Calculated properties

According to r²SCAN, CuTlTe2 in I-42d (+3.38% shear strain between [100] and [001]) has a mean distance to the nearest neighbour of 2.654 Å, a shortest distance from Te to its first shell of neighbours of 2.569 Å and a longest distance from Te to its first shell of neighbours of 2.583 Å.
According to r²SCAN, Au7AgCuSn3 in Imm2 (+2.4% uniaxial strain along [010], other dimensions held) has a mean distance to the nearest neighbour of 2.920 Å, a shortest distance from Cu to its first shell of neighbours of 2.812 Å and a longest distance from Cu to its first shell of neighbours of 3.021 Å.
According to r²SCAN, CsNbCl3 in P63/mmc (lattice parameters set to CsVCl3 values) has a mean distance to the nearest neighbour of 2.804 Å and a mean distance from the Nb site to its 6 nearest neighbours of 2.598 Å.
According to r²SCAN, La4Al2O in I4/mmm (+3.6% shear strain between [110] and [001]) has a mean distance to the nearest neighbour of 2.809 Å, a shortest distance from Al to its first shell of neighbours of 3.196 Å and a longest distance from Al to its first shell of neighbours of 3.578 Å.
At the r²SCAN level, IrSn4 in Ccce (+2% uniaxial strain along [001], other dimensions held) shows a mean distance to the nearest neighbour of 2.764 Å, a shortest distance from Ir to its first shell of neighbours of 2.764 Å and a longest distance from Ir to its first shell of neighbours of 2.789 Å.
At the HSE level, R-phase bismuth ferrite ([1-100]–[11-20] shear strain: +5.4%) shows a mean distance to the nearest neighbour of 1.996 Å, a shortest distance from Fe to its first shell of neighbours of 1.935 Å and a longest distance from Fe to its first shell of neighbours of 2.194 Å.
At the r²SCAN level, Y3C2 in R-3m (+1.6% biaxial strain in the (11-20) plane, other dimensions held) shows a mean distance to the nearest neighbour of 2.441 Å, a shortest distance from C to its first shell of neighbours of 2.391 Å and a longest distance from C to its first shell of neighbours of 2.676 Å.
At the GGA-PBEsol level, TaRuCoGa in F-43m (+2% (111) biaxial strain, out-of-plane dimension fixed) shows a mean distance to the nearest neighbour of 2.603 Å, a shortest distance from Co to its first shell of neighbours of 2.594 Å and a longest distance from Co to its first shell of neighbours of 2.660 Å.
According to r²SCAN, B19 TiPd in Pmma (uniaxially strained by +1% along [001], zero transverse strain) has a mean distance to the nearest neighbour of 2.723 Å, a shortest distance from Ti to its first shell of neighbours of 2.723 Å and a longest distance from Ti to its first shell of neighbours of 3.041 Å.
According to r²SCAN, ZrPt4Au4 in I4/mmm ([100]–[001] shear strain: +1.5%) has a mean distance to the nearest neighbour of 2.827 Å, a shortest distance from Au to its first shell of neighbours of 2.838 Å and a longest distance from Au to its first shell of neighbours of 2.906 Å.
According to GGA-PBEsol, Np2Ni2In in P4/mbm (uniaxially strained by +3.6% along [110], zero transverse strain) (remark: not the ground state) has a mean distance to the nearest neighbour of 2.741 Å, a shortest distance from In to its first shell of neighbours of 2.763 Å and a longest distance from In to its first shell of neighbours of 2.825 Å.
According to r²SCAN, C4Si in R3m (+2.4% uniaxial strain along [0001], other dimensions held) has a mean distance to the nearest neighbour of 1.627 Å, a shortest distance from Si to its first shell of neighbours of 1.770 Å and a longest distance from Si to its first shell of neighbours of 1.945 Å.